Simulation summary

| Formula | Symmetry | Theory | Result |
|---|---|---|---|
| Sc2FeAl3 | R-3m | r2SCAN | partial DOS of Sc 3d states at E$_{F}$ per eV and Sc atom 1.12; partial DOS of Fe 3d states at E$_{F}$ per eV and Fe atom 1.02; partial DOS of Al 3p states at E$_{F}$ per eV and Al atom 0.25 |
| Sc5As2P2 | Cmce | r2SCAN | partial DOS of Sc 3d states at E$_{F}$ per eV and Sc atom 1.12; partial DOS of As 4s states at E$_{F}$ per eV and As atom 0.006; partial DOS of As 4p states at E$_{F}$ per eV and As atom 0.070; partial DOS of P 3p states at E$_{F}$ per eV and P atom 0.083 |
| tetragonal Ti$_{2}$Pt$_{9}$Au | P4/mmm, #123 | r2SCAN | partial DOS of Ti 3d states at E$_{F}$ per eV and Ti atom 0.37; partial DOS of Pt 5d states at E$_{F}$ per eV and Pt atom 0.74; partial DOS of Au 5d states at E$_{F}$ per eV and Au atom 0.28 |
| orthorhombic La$_{2}$Ni$_{4}$Al$_{3}$ | Cmce, #64 | r2SCAN | partial DOS of La 5d states at E$_{F}$ per eV and La atom 0.79; partial DOS of La 4f states at E$_{F}$ per eV and La atom 0.094; partial DOS of Ni 3d states at E$_{F}$ per eV and Ni atom 0.60; partial DOS of Al 3p states at E$_{F}$ per eV and Al atom 0.54 |
| hexagonal Co$_{6}$Ge$_{2}$P | P$\bar{6}$2m, #189 | r2SCAN | partial DOS of Co 3d states at E$_{F}$ per eV and Co atom 0.40; partial DOS of Ge 4s states at E$_{F}$ per eV and Ge atom 0.020; partial DOS of Ge 4p states at E$_{F}$ per eV and Ge atom 0.096; partial DOS of P 3p states at E$_{F}$ per eV and P atom 0.058 |
| tetragonal LaNi$_{2}$Al$_{2}$ | P4/nmm, #129 | r2SCAN | partial DOS of La 5d states at E$_{F}$ per eV and La atom 0.92; partial DOS of La 4f states at E$_{F}$ per eV and La atom 0.079; partial DOS of Ni 3d states at E$_{F}$ per eV and Ni atom 0.53; partial DOS of Al 3p states at E$_{F}$ per eV and Al atom 0.65 |
| triclinic Ba$_{11}$Bi$_{9}$O$_{30}$ | P$\bar{1}$, #2 | r2SCAN | partial DOS of Ba 5d states at E$_{F}$ per eV and Ba atom 0.008; partial DOS of Bi 6s states at E$_{F}$ per eV and Bi atom 0.16; partial DOS of Bi 6p states at E$_{F}$ per eV and Bi atom 0.020; partial DOS of O 2p states at E$_{F}$ per eV and O atom 0.16 |
| orthorhombic ScAg$_{2}$Sn | Pmmn, #59 | r2SCAN | partial DOS of Sc 3d states at E$_{F}$ per eV and Sc atom 0.91; partial DOS of Ag 4d states at E$_{F}$ per eV and Ag atom 0.039; partial DOS of Sn 5s states at E$_{F}$ per eV and Sn atom 0.016; partial DOS of Sn 5p states at E$_{F}$ per eV and Sn atom 0.21 |
| monoclinic CaNi$_{2}$B$_{2}$ | C2/c, #15 | r2SCAN | partial DOS of Ca 3d states at E$_{F}$ per eV and Ca atom 0.13; partial DOS of Ni 3d states at E$_{F}$ per eV and Ni atom 0.22; partial DOS of B 2p states at E$_{F}$ per eV and B atom 0.18 |
| MnSb3(PO4)4 | Pm | r2SCAN+U | partial DOS of Mn 3d states at E$_{F}$ per eV and Mn atom 0.75; partial DOS of Sb 5s states at E$_{F}$ per eV and Sb atom 0.22; partial DOS of Sb 5p states at E$_{F}$ per eV and Sb atom 0.030; partial DOS of P 3p states at E$_{F}$ per eV and P atom 0.011; partial DOS of O 2p states at E$_{F}$ per eV and O atom 0.11 |
| orthorhombic LuMnGe$_{2}$ | Cmmm, #65 | r2SCAN | partial DOS of Lu 5d states at E$_{F}$ per eV and Lu atom 0.36; partial DOS of Lu 4f states at E$_{F}$ per eV and Lu atom 0.002; partial DOS of Mn 3d states at E$_{F}$ per eV and Mn atom 0.50; partial DOS of Ge 4s states at E$_{F}$ per eV and Ge atom 0.021; partial DOS of Ge 4p states at E$_{F}$ per eV and Ge atom 0.19 |
| hexagonal ZnSn | P6$_{3}$/mmc, #194 | r2SCAN | partial DOS of Zn 3d states at E$_{F}$ per eV and Zn atom 0.013; partial DOS of Sn 5s states at E$_{F}$ per eV and Sn atom 0.061; partial DOS of Sn 5p states at E$_{F}$ per eV and Sn atom 0.51 |
| tetragonal Zr$_{2}$NbGa | P4/mmm, #123 | r2SCAN | partial DOS of Zr 4d states at E$_{F}$ per eV and Zr atom 0.75; partial DOS of Nb 4d states at E$_{F}$ per eV and Nb atom 1.09; partial DOS of Ga 4s states at E$_{F}$ per eV and Ga atom 0.017; partial DOS of Ga 4p states at E$_{F}$ per eV and Ga atom 0.33 |
| orthorhombic Mg$_{3}$Pd$_{2}$Ga$_{3}$ | Cmcm, #63 | r2SCAN | partial DOS of Pd 4d states at E$_{F}$ per eV and Pd atom 0.15; partial DOS of Ga 4s states at E$_{F}$ per eV and Ga atom 0.075; partial DOS of Ga 4p states at E$_{F}$ per eV and Ga atom 0.53 |
| orthorhombic Sc$_{2}$ZrAs | Cmcm, #63 | r2SCAN | partial DOS of Sc 3d states at E$_{F}$ per eV and Sc atom 1.07; partial DOS of Zr 4d states at E$_{F}$ per eV and Zr atom 1.36; partial DOS of As 4s states at E$_{F}$ per eV and As atom 0.010; partial DOS of As 4p states at E$_{F}$ per eV and As atom 0.10 |
| WMoB2 | I-4m2 | r2SCAN | partial DOS of W 5d states at E$_{F}$ per eV and W atom 0.42; partial DOS of Mo 4d states at E$_{F}$ per eV and Mo atom 0.61; partial DOS of B 2p states at E$_{F}$ per eV and B atom 0.077 |
| BaMgGa | P-62m | r2SCAN | partial DOS of Ba 5d states at E$_{F}$ per eV and Ba atom 0.41; partial DOS of Ga 4s states at E$_{F}$ per eV and Ga atom 0.013; partial DOS of Ga 4p states at E$_{F}$ per eV and Ga atom 0.72 |
| tetragonal Zr$_{3}$Mn$_{2}$In | P4/mmm, #123 | r2SCAN | partial DOS of Zr 4d states at E$_{F}$ per eV and Zr atom 1.03; partial DOS of Mn 3d states at E$_{F}$ per eV and Mn atom 0.45; partial DOS of In 5s states at E$_{F}$ per eV and In atom 0.027; partial DOS of In 5p states at E$_{F}$ per eV and In atom 0.28 |
| tetragonal UNi$_{2}$Ru | P4/mmm, #123 | r2SCAN | partial DOS of U 6d states at E$_{F}$ per eV and U atom 0.047; partial DOS of U 5f states at E$_{F}$ per eV and U atom 1.32; partial DOS of Ni 3d states at E$_{F}$ per eV and Ni atom 0.082; partial DOS of Ru 4d states at E$_{F}$ per eV and Ru atom 0.074 |
| orthorhombic Sc$_{7}$Rh$_{2}$Se$_{2}$ | Imm2, #44 | r2SCAN | partial DOS of Sc 3d states at E$_{F}$ per eV and Sc atom 0.82; partial DOS of Rh 4d states at E$_{F}$ per eV and Rh atom 0.19; partial DOS of Se 4p states at E$_{F}$ per eV and Se atom 0.028 |
| orthorhombic Cu$_{2}$HgSnSe$_{4}$ | Pmn2$_{1}$, #31 | r2SCAN+rVV10 | partial DOS of Cu 3d states at E$_{F}$ per eV and Cu atom 0.010; partial DOS of Hg 5d states at E$_{F}$ per eV and Hg atom 0.001; partial DOS of Sn 5s states at E$_{F}$ per eV and Sn atom 0.00; partial DOS of Sn 5p states at E$_{F}$ per eV and Sn atom 0.00; partial DOS of Se 4p states at E$_{F}$ per eV and Se atom 0.007 |
| Pd8Al2Si | C2/m | r2SCAN | partial DOS of Pd 4d states at E$_{F}$ per eV and Pd atom 0.22; partial DOS of Al 3p states at E$_{F}$ per eV and Al atom 0.33; partial DOS of Si 3p states at E$_{F}$ per eV and Si atom 0.35 |
| orthorhombic La$_{2}$Pt$_{3}$Zn$_{5}$ | Ibam, #72 | r2SCAN | partial DOS of La 5d states at E$_{F}$ per eV and La atom 0.73; partial DOS of La 4f states at E$_{F}$ per eV and La atom 0.095; partial DOS of Pt 5d states at E$_{F}$ per eV and Pt atom 0.16; partial DOS of Zn 3d states at E$_{F}$ per eV and Zn atom 0.008 |
| triclinic ordered Hg$_{0.5}$Zn$_{0.5}$F$_{3}$ | P$\bar{1}$, #2 | r2SCAN | partial DOS of Hg 5d states at E$_{F}$ per eV and Hg atom 0.33; partial DOS of Zn 3d states at E$_{F}$ per eV and Zn atom 0.11; partial DOS of F 2p states at E$_{F}$ per eV and F atom 0.15 |